[DFT-r2SCAN] GaSb (F-43m), in compression along [111], other stresses relaxed (remark: past the first instability in r2SCAN): lateral strain in the [11̄0] direction at 16% axial compression = 4.7 %, lateral strain in the [11̄0] direction at 18% axial compression = 5.4 %, lateral strain in the [11̄0] direction at 20% axial compression = 6.4 %
[RPBE//r²SCAN+rVV10] amorphous SiO2 with 1.4 free OH per nm², etch step (*O)Si(OH)3 + H2O(g) + H2O(g) → *OH + H2O(g) + Si(OH)4(g) (H2O breaking the last Si-O back bond, with a second H2O as the proton's relay; once the site has reacted with 2 H2O), at the Si that starts bonded to O at 1.62, O at 1.63, O at 1.63 and O at 1.64 Å, whose 1.64 Å bond breaks, 1.45 nm² cell (remark: not checked against measurements; one patch of a glass that a learned potential made; one site of one small amorphous model; the surface is metastable, as it has a lower form): combined adsorption energy E_ads of both molecules in the pre-reaction complex (negative if favourable) = -1.21 eV, reaction energy from separated reactants to separated products = 0.34 eV, reaction energy from separated reactants to separated products at the most favorable site found = 0.17 eV, reaction energy ΔEr (free reactants to adsorbed products, desorption excluded) = -0.26 eV, E(both gaseous products desorbed) − E(both adsorbed) = 0.61 eV
[r²SCAN molecular dynamics] initially bare amorphous InGaZnO4, then modified (O replaced by 2 F: 0.9 per nm²), recoil ejection of F from the surface, kick along the outward normal to the F atom, which has 1 F-In and 1 F-Ga bonds to the surface and is outermost, 1.16 nm² cell at 0 K (remark: not checked against measurements; a learned potential made the glass): threshold recoil energy Eth = 6.35 eV, Eth(recoil)/E_removal(frozen atoms) = 1.10
[harmonic transition-state theory on optB88-vdW//rev-vdW-DF2] the reaction CH3OH* → CH3* + OH* on Mo(110) precovered with 8.9 Cl per nm², 1.12 nm² cell (remark: the same calculation in rev-vdW-DF2 missed its lab check on clean surfaces' barriers; the layer rearranges into a higher form than its reference, and a lower one may exist): log10 of the forward rate constant in s⁻¹ at 200 °C = -4.8, log10 of the forward rate constant in s⁻¹ at 300 °C = -2.0, log10 of the forward rate constant in s⁻¹ at 400 °C = 0.0, log10(k_rev/s⁻¹) at 300 °C, per site at unit coverages = -1.3, log10 of the reactive uptake coefficient at 300 °C, excluding site blocking by the layer = -14.5
[LAK on r²SCAN geometries] amorphous mixed oxide of indium, gallium and zinc in the atomic proportions 4:1:1, O atom (bonded to 3 In and 1 Ga; 2.97 Å from the defect) at interstitial H (charge +1; as a hydroxyl; nearest metals Ga at 2.3 Å, Ga at 2.6 Å, In at 2.7 Å, Zn at 3.2 Å and In at 3.2 Å) (remark: such values missed their lab check; a learned potential made the glass): NQCC C_Q for ¹⁷O = -2.70 MHz
[r²SCAN+rVV10 on r²SCAN geometries] additional lanthanum atom in an amorphous Si-rich SiN:H matrix with 13 atomic percent hydrogen, averaged over the lowest-energy site in each cell (remark: not checked against measurements; the glass is a bond-switching model): transition level (3+/+) above Ev = 0.22 eV
[ωB97M-V//r²SCAN+rVV10] clean GaP(110), etch step *Ga + *PH2 + HCl(g) → *Ga-Cl + PH3(g) (HCl turning PH2 into PH3; once the site has reacted with 2 HCl), A = 1.25 nm² per surface cell (remark: not checked against measurements; a lower path may exist; the saddle may be that of another motion): Ea from the adsorbed state = 0.88 eV, transition-state energy vs. reactants at infinite separation = 0.50 eV, reverse barrier from the adsorbed products = 0.89 eV
[RPBE//rev-vdW-DF2] reaction Ru(Me-amd)2(CO)2* → Ru(Me-amd)(CO)2* + Me-amd* on Ru(0001) precovered with 1.9 Me-amd per nm², 1.59 nm² cell, Me-amd: N,N'-dimethylacetamidinate (remark: the clean surface was searched harder than the layer; it binds differently on the clean surface): ΔΔE_TS (covered − clean, each vs. gas phase) = 3.15 eV
[BEEF-vdW on rescaled rev-vdW-DF2 geometries] subsurface C_i in CuAl₂(001) (θ phase, Al termination), C in its lowest-energy position at 2.15–5 Å depth, 1.4 atoms nm⁻² (remark: the same calculation in rev-vdW-DF2 missed its lab check on pure metals): absorption energy E_abs (C from gaseous CH₄ minus 2 H₂, negative values exothermic) = 2.63 eV, energy relative to the C adatom = 0.52 eV
[r²SCAN+rVV10 on rev-vdW-DF2 geometries] pristine (100) facet of Cu, ordered monolayer of the thiol C7H8S (R-SH → RS* + ½ H2, R = benzyl), grafting density 4.51 molecules/nm², 2 per simulation cell (remark: this kind of calculation missed its lab check; without the metal adatoms that real thiolates bind; such changes were mostly too negative): work-function modification Δϕ due to the coating = -1.39 eV
[PBEsol on r²SCAN geometries] Nb substituted at the Mo position in non-crystalline MoN, averaged over sites (remark: not checked against measurements; a learned potential made the glass; only 2 sites gave a value; sites were chosen for an easy hop of the host's atom): Eb(solute–V_Mo), neighbouring pair, positive for attraction = 0.17 eV, Q − Q_self for the vacancy hop, with Mo as the self-diffusing atom (barrier difference less binding) = -0.49 eV
[RPBE] Mo substituting for Ru at the coincidence interface of RuAl(110) with Ta-terminated WC-type TaN(0001), one solute atom per 1.51 nm², matched at 6:10 surface cells, rotated by 24.7°, TaN strained by 1.6% and -0.5% (remark: the same calculation in r2SCAN missed its lab check; an idealized interface, with no sites tried inside the TaN; the conductor would break within itself first): ΔW_sep per solute atom (Rice-Wang), solute on the TaN fracture surface, negative for embrittlement = 0.31 eV
[transition-state theory on HSE06-D3(BJ)//r²SCAN+rVV10] F-saturated diamond(100)-(2×1) dimer rows, one F per dimer atom, etch step (*C)2CF2 + H(g) → (*C)CHF2 + *C• (H• breaking the C-C back bond; once the site has reacted with 1 F2), A = 1.01 nm² per surface cell (remark: this method missed its lab check on barriers; semilocal DFT tends to lower or remove radicals' barriers): log10 of the reaction rate per free site (s⁻¹) from the gas at 1 Torr and 25 °C = -23.7, log10 of the reaction rate per free site (s⁻¹) from the gas at 1 Torr and 250 °C = -11.5, log10 of the reaction rate per free site (s⁻¹) from the gas at 1 Torr and 600 °C = -5.0
[PBEsol ΔSCF on r²SCAN+rVV10 geometries] surface-hydroxylated m-HfO₂(001) (7.6 OH_br/nm²), surface O atom (bonded to 2 Hf; accepting an H bond from O; 0.9 Å below the adsorbate-free surface's top heavy atom) beside the adsorbed product of the step O-H* + O-HfCl3* → (O)2HfCl2* + HCl (earlier: HfCl4 binds at O-H and loses Cl as HCl), at a coverage of 0.95/nm² (remark: its lab check passed, but had no case like this; the product may have lower forms): binding energy Eb of the oxygen 1s level with respect to the vacuum level of the surface without adsorbates (calibrated to one measured line) = 534.74 eV, O 1s BE shift from the substrate signal = -0.66 eV
[DFT-r2SCAN] amorphous mixed oxide of indium, gallium and zinc in the atomic proportions 2:1:2, H atom (of a hydroxyl; nearest O at 0.985 and 1.80 Å; its O has Zn at 1.93 Å (which has 4 O), Zn at 1.96 Å (4 O)) at interstitial H (charge -1; as a hydroxyl; nearest metals Zn at 2.4 Å, In at 2.5 Å, Zn at 2.6 Å, Zn at 3.0 Å and In at 3.0 Å) (remark: such values missed their lab check, which had only other elements; a learned potential made the glass; it may ionize in a larger cell; metals trap two of the electrons, and in HSE06 such forms are almost never as stable as charge +1; includes a lasting rearrangement of the glass): ²H quadrupole coupling constant C_Q = 0.232 MHz, electric-field-gradient (EFG) asymmetry η = 0.06
[rev-vdW-DF2] C₂H₅(a) → CH₃(a) + CH₂(a), RuAl(110), Al/Ru termination: breaking C–C bond length in the transition state = 2.05 angstrom, magnitude of the TS imaginary frequency with the slab atoms held fixed = 556 cm-1, Bader charge on the adsorbate in the transition state (net) = -0.61 e, ZPVE correction to the forward barrier height = -0.07 eV
[a mean-field microkinetic model on r²SCAN+rVV10//rev-vdW-DF2 (worse than guessing on published processes)] thermal ALD of CuAl on Al/Cu-terminated η2-CuAl(001) (axes b < c < a) from Cu(hfac)(cod), then AlCl3, then H2, doses: 10 Pa for 2 s then 100 Pa for 10 s then 100 Pa for 10 s, with 5 s purges, cod: 1,5-cyclooctadiene, hfac: hexafluoroacetylacetonate (remark: this model missed its lab check; the precursor already loosens a ligand as it lands; the model has no sink for the precursor's carbon, so any that stays limits growth; saturation is unsure, as dense layers rebuild the surface; no growth of CuAl, with solid Al2O3 favoured; that may be false, as this functional puts deposition too far uphill; not yet steady): net growth per cycle (GPC) of Al at 400 °C = 0.00 atoms/nm², net growth per cycle (GPC) of Cu at 400 °C = 0.00 atoms/nm²
[DFT-HSE06] Si-I, pair made of manganese at an interstitial site and gold on a lattice site, charge 0, spin 2, about Cs symmetry, nucleus: Si with 4 Si at 2.32 to 2.36 Å, 4.83 Å from the atom with the most spin (remark: sensitive to the k-mesh; the isotropic part lacks core polarization): smallest-magnitude principal value of the ²⁹Si hyperfine tensor = -9.02 MHz, ²⁹Si principal hyperfine coupling constant (intermediate in magnitude) = -9.13 MHz, ²⁹Si principal hyperfine coupling constant of largest magnitude = -12.9 MHz
[HSE06+D3(BJ)//r²SCAN+rVV10] single Rh adatom supported on a MoSe₂ monolayer sheet (remark: the same calculation in r2SCAN+rVV10 missed its lab check on metal adatoms): adsorption energy relative to the free atom (negative = bound) = -2.501 eV
[DFT-r2SCAN] NiSi (Pnma), substitutional rhodium impurity at the silicon site (remark: not checked against measurements; may not be converged with the cell's size): solution energy of Rh relative to bulk Rh and bulk Si = 1.63 eV
[ωB97M-V/SMD//B3LYP-D4] second intermediate in the aqueous cleavage of the Si-P bond of SiF3-PH2 (a cluster model of phosphorus-doped silicon) by F⁻, 3 further explicit waters, etchant at 1 mol/L, associative path; at this point: adduct: WBI of the Si–P bond to the leaving group = 0.76, intrinsic atomic orbital (IAO) charge on the Si center = 1.77 e, IAO charge on the leaving P = -0.32 e, Si–O Wiberg index for the newly created bond = 0.35
[HSE06 on r²SCAN geometries] amorphous In-Zn oxide (In:Zn = 1:5), O atom (neighbours Zn at 2.00 Å (which has 4 O), Zn at 2.00 Å (4 O), Zn at 2.06 Å (4 O), Zn at 2.08 Å (3 O), Zn at 2.20 Å (4 O); 4.05 Å from the defect) at an O vacancy holding one H (charge 0; as H on metal; the missing O was bonded to 1 In and 3 Zn; nearest metals Zn at 1.7 Å, Zn at 2.0 Å, Zn at 2.2 Å, In at 2.7 Å and Zn at 3.2 Å) (remark: a learned potential made the glass): s-orbital spin population in the atom's PAW sphere = 0.006 electrons, on-site p spin magnetisation within the PAW radius = 0.083 electrons
[r²SCAN on HSE06 geometries] h-BN (P63/mmc), Mg on B's site next to Si on B's site, at the measured lattice, charge +1, spin 1/2, about C1 symmetry, nucleus: Mg with 4 N at 1.92 to 2.19 Å, part of the defect, 2.0 Å from the atom with the most spin: ²⁵Mg quadrupolar coupling constant CQ = 10.8 MHz, local spin population from Voronoi analysis = 0.003 electrons
[TASK on r²SCAN geometries] nitrogen-doped ZnSe (F-43m) with a dopant concentration of 6.9×10²⁰ atoms/cm³ (3.12% of the selenium replaced), neutral dopants arranged periodically, fixed undoped r2SCAN cell, without spin-orbit interaction (remark: not checked against measurements): Fermi level penetration into the valence band (rigid bands of the pure host, same hole density) = 0.145 eV, rigid-band density of states at the Fermi level of the undoped host at the same hole concentration = 7.2e+21 per eV per cm³
[DFT-r2SCAN] Ge (Fd3̄m), ordered alloy formed by replacing 1 out of every 16 Ge atoms with Bi, cell formula Ge₁₅Bi, SG F4̄3m, charge 0, tensile axis [111], other σij = 0: lateral strain ε_lat normal to the plane containing the load axis and [11̄0] at 1% longitudinal tensile strain = -0.3 %, lateral strain ε_lat normal to the plane containing the load axis and [11̄0] at 2.5% longitudinal tensile strain = -0.6 %, lateral strain ε_lat normal to the plane containing the load axis and [11̄0] at 5% longitudinal tensile strain = -1.0 %, lateral strain ε_lat normal to the plane containing the load axis and [11̄0] at 7.5% longitudinal tensile strain = -1.4 %, lateral strain ε_lat normal to the plane containing the load axis and [11̄0] at 10% longitudinal tensile strain = -1.6 %, lateral strain ε_lat normal to the plane containing the load axis and [11̄0] at 11.2% longitudinal tensile strain = -1.8 %
[PBEsol ΔSCF on r²SCAN+rVV10 geometries] bare InAs(110), C atom (in C6H14N; bonded to 3 H and C; one of 4 alike) of the adsorbed product of the step SiH3(NiPr2) → SiH3* + NiPr2*, coverage 0.64 per nm² (remark: its lab check passed, but had no case like this; the product may have lower forms): binding energy Eb of the carbon 1s level with respect to the vacuum level of the surface without adsorbates (calibrated to one measured line) = 288.83 eV
[r²SCAN+rVV10 on rev-vdW-DF2 geometries] bare wurtzite ZnO(101̄0), ordered monolayer of the alcohol C10H5F17O (R-OH → RO* + H*, R = 1H,1H,2H,2H-perfluorodecyl, H* on a surface anion), grafting density 2.39 molecules/nm², 2 per simulation cell (remark: this kind of calculation missed its lab check; such changes were mostly too negative; protons moved, so the layer isn't quite the equation's product): WF shift vs. uncoated substrate (flat-band vacuum-level step) = 0.05 eV
[rev-vdW-DF2] surface reaction MoCl₄_ads + Si_ads → MoCl₃_ads + SiCl_ads on Si-terminated Mo₅Si₃(110) (remark: this method missed its lab check; a bond is so stretched that an adsorbate may be little more than its pieces; the barrier may be far too high, as the path may not begin at the reactant's lowest pose; the path may not begin at the reactant's pose): activation energy relative to the separately adsorbed reactants = 0.79 eV
[LAK on r²SCAN geometries] amorphous indium gallium oxide with an atomic In:Ga ratio of 2:1, O atom (bonded to 2 In and 1 Ga; 3.68 Å from the defect) at interstitial H (charge +1; as a hydroxyl; nearest metals In at 2.4 Å, In at 2.4 Å, In at 3.0 Å, Ga at 3.1 Å and Ga at 3.1 Å) (remark: such values missed their lab check; a learned potential made the glass): NQCC C_Q for ¹⁷O = 3.00 MHz
[optB88-vdW//rev-vdW-DF2] SiH3 adsorbed on Si-terminated tetragonal WSi2(112) precovered with 16.9 F per nm², 1.24 nm² cell (remark: the same calculation in rev-vdW-DF2 missed its lab check on clean surfaces; the surface itself rearranges; the layer rearranges into a higher form than its reference, and a lower one may exist; the layer has a lower arrangement that the search missed; may include a further rebuilding of the surface): formation energy referenced to gas-phase SiH₄ and H₂ = 0.23 eV
[r²SCAN-D4/SMD//B3LYP-D4] H₃PO₄-assisted hydrolysis of the Si–O bond in SiF₃-OTi(OH)₃ (titanium silicate cluster model) in aqueous solution, associative pathway, 3 additional explicit waters, etchant concentration 1 mol/L (remark: this method missed its lab check; includes the metal's uptake of water; the metal may hold too few waters; forms with a further bridge, which can be much lower, were left out): Gibbs free energy of association of the separated reactants into the reactant complex at 25 °C = -4.7 kJ/mol, first transition-state free energy referenced to the reactants at infinite separation (silicon–oxygen bond formation, 25 °C) = 20.0 kJ/mol, free energy of intermediate 1 (adduct) at 25 °C with respect to the separated reactants = -2.5 kJ/mol, relative free energy of the second transition structure (H transfer) at 25 °C, with the sum of the isolated reactants set to zero = -5.5 kJ/mol, ΔG of the second intermediate vs. separated reactants (adduct, 25 °C) = -15.7 kJ/mol, ΔG(TS3, Si–O formation) vs. separated reactants at 25 °C = 12.7 kJ/mol
[RPBE + harmonic transition-state theory on rescaled r²SCAN geometries and vibrations] an extra He atom in amorphous WSi2, mean over cells, no tunneling (remark: not checked against measurements; a most stable site has a host atom moved to another place, and a lower one may have been missed; for H in metallic glasses such barriers are mostly above the measured ones; a learned potential made the glass; may be off by several orders of magnitude): decimal logarithm of diffusivity D in m²·s⁻¹ at T = 25 °C = -48.4, decimal logarithm of diffusivity D in m²·s⁻¹ at T = 100 °C = -40.0, decimal logarithm of diffusivity D in m²·s⁻¹ at T = 400 °C = -25.1